First-principles data

Si(OEt)4 adsorbed on fluorinated anatase TiO2(101), with 5.2 terminal F and 5.2 bridging F per nm², coverage 0.86 per nm², intact by r2SCAN+rVV10 (remark: the gap nearly closes, so it's sensitive to the cell and method) → d_min(H_ads···Ti_surf), nonbonded 3.20 angstrom